DFT results

r2SCAN meta-GGA run on InZn2N (#26) finished: V/N = 15.3 A^3/atom
r2SCAN meta-GGA run on (11-20) NaTiC2N4 surface (#166) finished: specific surface energy = 0.53 J/m2